Simulation summary

Within PBE+D3(BJ), a freestanding sheet of monoclinic Bi₄SSeTe₄ (C2/m) (2 layers) is found to have a cleavage energy of 0.43 J/m2.

Within PBE+D3(BJ), a freestanding sheet of monoclinic SiS₂ (P2₁/c) (1 layer) is found to have a cleavage energy of 0.25 J/m2.